{"formula": "attack of H3PO4(aq) that breaks the Si–N bond of Si(OH)3-NHSiH3 (a cluster representing silicon nitride)", "case": "2 additional explicit water molecules, 1 M etchant, associative mechanism", "xc": "PBE0-D3(BJ)/SMD//B3LYP-D4", "remark": "this method missed its lab check; ωB97M-V's Si-N barriers are far below those from measured etch rates", "ΔG‡ at 25 °C (maximum rise in G from the reactants or any prior minimum) [kJ/mol]": 35.4, "log10(k_Eyring/s⁻¹) per bond at 25 °C with 1 mol/L etchant": 6.6}
{"formula": "single Ti atom adsorbed on Cu(110) at a biaxial strain of −1.5%", "xc": "transition-state theory on RPBE with r2SCAN+rVV10's prefactor", "remark": "not checked against measurements", "hopping rate per path in the easiest direction at 25 °C [s⁻¹]": 6.8e+09, "hopping rate per path in the easiest direction at 100 °C [s⁻¹]": 2.3e+10, "hopping rate per path in the easiest direction at 250 °C [s⁻¹]": 9e+10}
{"formula": "Ni2Al3", "sg": "P-3m1", "case": "D513 structure, in shear on (0001) along [-12-10], other stresses relaxed", "xc": "PBEsol", "remark": "not checked against measurements; the indices depend on the axes' setting, which may be turned 180° about c from the usual one", "engineering shear strain at peak shear stress [%]": 18.6}
{"formula": "hexagonal La2O3", "case": "F_O-Zr_La complex, charge -1, spin 1/2, on the O site with 6 La at a mean 2.73 Å, about C1 symmetry, nucleus: Zr with 5 O at 2.05 to 2.20 Å, part of the defect, 4.22 Å from the atom with the most spin", "xc": "HSE06", "remark": "the cell is far too small for this state; the isotropic part is numerically unsure by about 3 MHz; the isotropic part lacks core polarization", "⁹¹Zr isotropic hyperfine coupling constant [MHz]": 1.55}
{"formula": "P42/nmc-phase HfO2 whose cation sites are 6.25% Mg and whose O sites are 3.12% vacant, the vacancies compensating the dopant", "case": "in-plane lattice fixed to the polar phase's (111) plane at -2% biaxial strain, most stable orientation of this phase, one Hf30Mg2O62 special quasirandom structure", "xc": "r2SCAN+rVV10", "remark": "the tetragonal cell is distorted, and is tetragonal only on average", "average QTAIM atomic charge of Mg [e]": 1.77, "average QTAIM atomic charge of Hf [e]": 2.73, "average QTAIM atomic charge of O [e]": -1.38}
{"formula": "the reaction Ni(dmap)2* → Ni(dmap)* + dmap* on Ni/Si-terminated NiSi(111) precovered with 3.9 CH3 per nm²", "case": "1.54 nm² cell, dmap: 1-dimethylamino-2-propoxide", "xc": "harmonic transition-state theory on r2SCAN+rVV10//rev-vdW-DF2", "remark": "the same calculation in rev-vdW-DF2 missed its lab check on clean surfaces' barriers; the barrier may be far too high, as the path may not begin at the reactant's lowest pose; the saddle has no imaginary mode on a rigid slab; the layer rearranges into a higher form than its reference, and a lower one may exist; DFT didn't follow the whole path; may be too fast, as any rise to the separated fragments isn't counted", "log10 of the reactive sticking coefficient at 300 °C, neglecting site blocking by the layer": -3.0}
{"formula": "a regular Si-O bond near the interface of HfO2/SiO2 on Si(110)", "case": "1.0 Å into the amorphous SiO2 from interface 1, the upper (110) face of Si against SiO2, total charge 0, reaction: among the atoms of Si-O + H2, a step that breaks H-H and forms O-H and Si-H", "xc": "r2SCAN", "remark": "one path at one site in one model; may include a change elsewhere in the stack; the reactants have a lower arrangement; not checked against measurements", "reaction energy (negative = exothermic) [eV]": 0.96}
{"formula": "bare Ge(100), with buckled dimers (p(2×2))", "case": "surface Ge atom (bonded to 3 Ge, and to C of the adsorbate; 0.4 Å below the adsorbate-free surface's top heavy atom; one of 2 alike) beside intact adsorbed benzene, coverage 0.78 per nm²", "xc": "r2SCAN ΔSCF on r2SCAN+rVV10 geometries", "remark": "a 3p hole stands in for the 3d one", "binding energy E_b of the germanium 3d5/2 level with respect to the vacuum level of the surface without adsorbates (calibrated to one measured line) [eV]": 33.70, "Ge 3d5/2 chemical shift referenced to the substrate's own Ge 3d5/2 line [eV]": -0.10, "initial-state contribution to the Ge 3d5/2 core-level shift relative to the substrate peak [eV]": -0.19, "Ge 3d5/2 core-level shift from the substrate line (final-state part only) [eV]": 0.09}
{"formula": "Si4O5N2/Si(001) stack", "case": "Si atom (bonded to 3 O at 1.63 to 1.64 Å and 1 N at 1.72 Å; bonded to the added O; 2.7 Å into the amorphous Si4O5N2 from the interface) at an N dangling bond (backed by two Si) with O in place of the N (charge 0; 3.6 Å into the amorphous Si4O5N2 from the interface) in a stack", "xc": "HSE06 ΔSCF", "remark": "atoms' shifts narrowly missed their lab check; one small model of the interface; the frozen core made Si's shifts 12% too large in test molecules", "Si 2p core-level shift relative to the same atom in the defect-free structure [eV]": 0.40}
{"formula": "the third transition state in the aqueous cleavage of the Si-O bond of SiF3-OSiF3 (a cluster model of SiO2) by H3PO4", "case": "3 further explicit waters, etchant at 1 mol/L, associative path; at this point: Si-O breaks and 2 H transfers", "xc": "B3LYP-D4/C-PCM", "Si–O_LG distance (LG: leaving group) [Å]": 2.865, "magnitude of the imaginary vibrational frequency [cm⁻¹]": 42}
{"formula": "missing Si atom near the SiO2/4H-SiC(1-100) interface", "case": "on the 4H-SiC side, 3.8 Å from interface 2, site with 4 C nearest neighbors", "xc": "HSE06", "remark": "one site in one model; this method missed its lab check", "effective electron correlation energy, U_eff, of the defect in charge state -2 [eV]": 0.46, "effective electron correlation energy, U_eff, of the defect in charge state -3 [eV]": 0.46}
{"formula": "adsorbed CCHCHCO on Pt(111)", "xc": "RPBE//rev-vdW-DF2", "remark": "the same calculation in rev-vdW-DF2 missed its lab check", "ΔE_f (vs. CH4(g), H2O(g), H2(g)) [eV]": 6.07}
{"formula": "2H-WSe2 (P63/mmc) with Ge on 2.08% of the Se sites (6.7×10²⁰ cm⁻³)", "case": "bulk layered crystal, periodic array of neutral dopants, at the undoped r2SCAN+rVV10 lattice, no spin-orbit coupling", "xc": "r2SCAN on r2SCAN+rVV10 geometries", "remark": "not checked against measurements; the valence band edge is ill-defined", "doping shift ΔE_v of the lowest-energy component of the split VB edge [eV]": -0.096, "spectral weight (SW) of the lowest of the levels split from the top of the valence band [%]": 78, "shift of the second-lowest VBM sublevel (doped − undoped) [eV]": 0.548, "spectral weight in the next-to-lowest level arising from valence band edge splitting [%]": 20}
{"formula": "Al/Al(111), single adatom at a B-type step with alternating Al and Ta edge atoms", "xc": "RPBE", "remark": "the added element's arrangement is assumed", "step attachment energy at the ascending step edge, relative to the terrace (negative if bound to the step) [eV]": -1.069}
{"formula": "amorphous GeSe", "case": "reaction Ge-Ge + H2O → Ge-OH + H-Ge of one molecule with one Ge-Ge bond, at one 2.65 Å bond picked for a low transition state, with the attacked Ge bonded to 2 Se and 2 Ge, and the leaving Ge to 2 Se and 2 Ge at angles of 99°, 108° and 140° to the bond", "xc": "r2SCAN on r2SCAN+rVV10 geometries", "remark": "the same calculation in r2SCAN+rVV10 missed its lab check on reaction energies; a learned potential made the glass", "reaction energy ΔE referenced to the isolated molecule and the bare glass, negative if favorable [eV]": 0.79}
{"formula": "4H-SiC", "sg": "P6_3mc", "case": "Cu_Si center, 4H, Si(h) site, q = -2, S = 1/2, n_def = 1×10²⁰ cm⁻³, no phonon-carrier scattering", "xc": "HSE06 (partly with r2SCAN force constants) + T-matrix and Boltzmann transport", "remark": "the same calculation in r2SCAN missed its lab check on dopants that give free carriers; the defect's scattering is probably a little low; leaves out scattering by the defect's spin or reorientation; rough, as its electronic state depends on the k-points", "κ_lat perpendicular to c at 300 K [W/m-K]": 166, "κ_L ∥ c at 300 K [W/m-K]": 153}
{"formula": "fluorinated (-111) face of monoclinic-phase HfO2 carrying 18.3 fluorine atoms per square nanometer", "case": "surface Hf atom (bonded to 3 O and 4 F, and to Cl of the adsorbate; 2.1 Å below the adsorbate-free surface's top heavy atom) beside intact adsorbed AlMe2Cl, at a coverage of 0.76/nm²", "xc": "PBEsol ΔSCF on r2SCAN+rVV10 geometries", "remark": "its lab check passed, but had no case like this; the surface is metastable, as it has a lower form; its calibration, in a metal, may not carry over; a bond of the surface opens; less sure, as electrons probably drifted into a level that the hole pulls down; less sure for a transition metal in a compound", "binding energy E_b of the hafnium 4f7/2 level with respect to the vacuum level of the surface without adsorbates (calibrated to one measured line) [eV]": 24.29}
{"formula": "cubic CoFe intermetallic", "sg": "Pm-3m", "case": "tensile loading in the [111] direction, uniaxial stress state", "xc": "RPBE", "remark": "the same calculation in PBEsol missed its lab check; in PBEsol an instability sets in before the peak", "ideal strength in tension (first peak of the true stress vs. strain curve) [GPa]": 25.4}
{"formula": "bare Si0.5Ge0.5(100) slab with surface dimers buckled in a p(2 × 2) pattern", "case": "Cl atom (bonded to Zr; one of 2 alike) of intact adsorbed ZrCl4, at a coverage of 0.82/nm²", "xc": "PBEsol ΔSCF on r2SCAN+rVV10 geometries", "remark": "its lab check passed, but had no case like this; one random arrangement of the alloy", "binding energy E_b of the chlorine 2p3/2 level with respect to the vacuum level of the surface without adsorbates (calibrated to one measured line) [eV]": 203.41}
{"formula": "reaction ZrI* + H* → Zr* + HI* on Al-terminated D023-ZrAl3(110)", "xc": "harmonic transition-state theory on RPBE//rev-vdW-DF2", "remark": "no saddle was found on the path", "log10 of the forward rate coefficient in s⁻¹ per surface site at 200 °C, for unit coverages of the reactants": -12.9, "log10 of the forward rate coefficient in s⁻¹ per surface site at 300 °C, for unit coverages of the reactants": -8.1, "log10 of the forward rate coefficient in s⁻¹ per surface site at 400 °C, for unit coverages of the reactants": -4.7, "log₁₀(k_−1/s⁻¹), reverse step, per site with θ = 1 for each reacting adsorbate, T = 300 °C": 13.0}
{"formula": "I-covered Rh(100) at a coverage of 3.5 I atoms/nm², starting from the clean surface", "case": "1.15 nm^2 surface supercell", "xc": "r2SCAN+rVV10", "remark": "its electronic state is in doubt; r2SCAN+rVV10's magnetism here may be an artefact", "n_bb,broken per simulation cell": 0}
{"formula": "AlN(0001) surface with three F atoms per four surface Al atoms", "case": "surface Al atom (bonded to F and 3 N; 1.7 Å below the adsorbate-free surface's top heavy atom) beside intact adsorbed NH3, at a coverage of 1.00/nm²", "xc": "PBEsol ΔSCF on r2SCAN+rVV10 geometries", "remark": "its lab check passed, but had no case like this; the slab has an unscreened polarization field; the slab's own field lowers the top's lines by roughly 0.55 eV against the substrate's; its calibration, in a metal, may not carry over; a bond of the surface opens", "binding energy E_b of the aluminum 2p3/2 level with respect to the vacuum level of the surface without adsorbates (calibrated to one measured line) [eV]": 79.66}
{"formula": "amorphous In-Ga-Zn-O (In:Ga:Zn = 1:4:1)", "case": "Zn atom (bonded to 4 O at 1.92 to 2.07 Å), pristine, quenched model 6", "xc": "LAK on r2SCAN geometries", "remark": "such values missed their lab check; a learned potential made the glass", "⁶⁷Zn quadrupole coupling constant (C_Q) [MHz]": -20.9}
{"formula": "β-Si3N4", "case": "Ag_i center, charge -2, spin 1/2, about Cs symmetry, nucleus: Ag with 6 N at 2.55 to 2.89 Å and 5 Si at 2.63 to 2.92 Å, part of the defect, 2.7 Å from the atom with the most spin", "xc": "DD-PBE0 on HSE06 geometries", "remark": "this charge is never the stable one", "spin density integrated over the atom's Voronoi cell [electrons]": 0.152}
{"formula": "CH2 adsorbed on Ru(0001) precovered with 2.9 tmm per nm²", "case": "1.02 nm² cell, tmm: trimethylenemethane", "xc": "rev-vdW-DF2", "remark": "this method missed its lab check on clean surfaces", "formation energy w.r.t. CH4(g) + H2(g) [eV]": 0.81, "weakening of adsorption relative to the clean surface (positive if weaker) [eV]": 0.40}
{"formula": "cubic GaP", "case": "Hf_Ga center, charge +1, atom: P with 3 Ga at 2.39 Å and 1 Hf at 2.49 Å, 2.5 Å from the defect", "xc": "r2SCAN ΔSCF", "remark": "such values missed their lab check, which had only other elements; one k-point can split like atoms by about 0.3 eV", "P 2p core-level binding energy shift from the defect-free crystal [eV]": 0.15, "initial-state P 2p binding-energy shift with respect to the pristine crystal [eV]": 0.08, "ΔE_B(P 2p) due to final-state effects (vs. the pristine host) [eV]": 0.07}
{"formula": "amorphous In-Ga-Zn-O (In:Ga:Zn = 5:1:3)", "case": "O atom (bonded to 2 In and 2 Zn; 2.99 Å from the defect) at an O vacancy (charge +2; the missing O was bonded to 3 In and 1 Zn; nearest metals Zn at 2.2 Å, In at 2.4 Å, In at 2.5 Å, In at 2.6 Å and In at 3.0 Å)", "xc": "LAK on r2SCAN geometries", "remark": "such values missed their lab check; a learned potential made the glass", "¹⁷O quadrupolar coupling constant C_Q [MHz]": -1.44}
{"formula": "beta-Ga2O3", "case": "Be_Ga-Hf_Ga complex, defect charge 0, Ga sites with CN = 6 (host Ga–O 1.94–2.08 Å) and CN = 4 (host Ga–O 1.84–1.87 Å)", "xc": "r2SCAN", "Ga Bader charge averaged over 2 atoms located 4.2 Å from the center of the defect [e]": 2.00}
{"formula": "cubic zirconium nitride (ZrN)", "sg": "Fm-3m", "case": "vanadium at an interstitial site", "xc": "PBEsol on r2SCAN geometries", "remark": "not checked against measurements", "E_sol(V) vs. bulk V [eV]": 7.69}
{"formula": "hydroxylated bixbyite In2O3(111), with 3.4 bridging OH per nm²", "case": "reaction O-GaCl2* + H2O → O-GaCl(OH)* + HCl (co-reactant's ligand exchange; following O-H* + GaCl3 → O-GaCl2* + HCl; the grafted Ga is bonded to one O and one OH of the surface), 1.78 nm² cell", "xc": "ωB97M-V//r2SCAN+rVV10", "remark": "r2SCAN+rVV10 missed its lab check on barriers; a lower path may exist; the barrier may be largely the molecule's release from another site", "activation energy from the adsorbed state [eV]": 1.44, "E_TS relative to separated reactants [eV]": 0.36, "back-reaction barrier (largest minimum-to-saddle climb) [eV]": 0.13, "maximum uphill energy along the full pathway through desorption, from any state to any later one [eV]": 1.74}
{"formula": "amorphous In-Ga-Zn oxide (In:Ga:Zn = 1:3:6)", "case": "In atom (bonded to 6 O at 2.09 to 2.53 Å), defect-free, quenched sample 5", "xc": "r2SCAN with semicore states", "remark": "such values missed their lab check, which had only other elements; a learned potential made the glass", "indium-115 quadrupolar coupling C_Q [MHz]": 297}
{"formula": "α-cristobalite SiO2(101) surface with 4.9 single silanol groups per nm²", "case": "C atom (in C8H24GeO2SbSi2; bonded to 3 H and Si; one of 6 alike) of the adsorbed product of the step O-Ge(OMe)3* + Sb(SiMe3)3 → O-Ge(OMe)2(Sb(SiMe3)2)* + SiMe3(OMe) (earlier: Ge(OMe)4 binds at O-H and loses OMe as MeOH), at a coverage of 0.61/nm²", "xc": "r2SCAN ΔSCF on r2SCAN+rVV10 geometries", "remark": "not checked against measurements; the product may have lower forms; less sure, as electrons probably drifted into a level that the hole pulls down", "core-level C 1s binding-energy shift (relative to C bonded to 3 H and Si in gaseous Sb(SiMe3)3) [eV]": 0.16, "final-state (screening) part of the C 1s shift (relative to C bonded to 3 H and Si in gaseous Sb(SiMe3)3) [eV]": -0.59}